Calculations on the B_Si–Vac_Si pair in zinc-blende SiGe (chemically ordered alloy, most stable configuration at every charge state) with HSE06 hybrid DFT (remark: the spin is unsure; the pair may not be bound; not checked against measurements) yield an algebraically smallest eigenvalue of P_ij, the elastic dipole tensor, in the -2 charge state with E_F at the valence-band edge (positive if the crystal expands) of -17.4 eV, a P_2 (principal elastic dipole components ordered P_1 ≤ P_2 ≤ P_3, positive = expansive), q = -2, E_F = E_VBM of -15.6 eV and a largest elastic dipole eigenvalue at charge -2, Fermi energy at the valence-band maximum (positive if the lattice expands) of -10.6 eV.
With r2SCAN meta-GGA, we obtain for Mn_i in Si (silicon) (lowest-energy configuration for each charge state) an algebraically smallest eigenvalue of P_ij, the elastic dipole tensor, in the 0 charge state (positive if the crystal expands) of 0.5 eV, a P_2 (q = 0), elastic dipole tensor eigenvalue with P_1 ≤ P_2 ≤ P_3 (positive for expansion) of 0.5 eV and a highest principal component of the elastic dipole tensor, P_max (charge state 0, positive for expansion of the host) of 2.6 eV.
With HSE06 hybrid DFT, we obtain for Ir_Si in 4H-silicon carbide (lowest-energy configuration for each charge state) (remark: not checked against measurements) an algebraically smallest eigenvalue of P_ij, the elastic dipole tensor, in the -1 charge state with E_F at the valence-band edge (positive if the crystal expands) of 3.9 eV, a P_2 (principal elastic dipole components ordered P_1 ≤ P_2 ≤ P_3, positive = expansive), q = -1, E_F = E_VBM of 10.4 eV and a largest elastic dipole eigenvalue at charge -1, Fermi energy at the valence-band maximum (positive if the lattice expands) of 15.2 eV.
With DD-r²SCAN, we obtain for Ti on Hf's site in HfO2 (Pca21) (in its lowest form at each charge) (remark: the supercell may bias an open shell's anisotropy; not checked against measurements) an algebraically smallest eigenvalue of P_ij, the elastic dipole tensor, in the -1 charge state with E_F at the valence-band edge (positive if the crystal expands) of -3.0 eV, a P_2 (principal elastic dipole components ordered P_1 ≤ P_2 ≤ P_3, positive = expansive), q = -1, E_F = E_VBM of -1.7 eV and a largest elastic dipole eigenvalue at charge -1, Fermi energy at the valence-band maximum (positive if the lattice expands) of 0.5 eV.